Calculated properties

HSE06 run on Al2MnB2 in P4/mbm (remark: doubtful) finished: volume = 10 Å³ per atom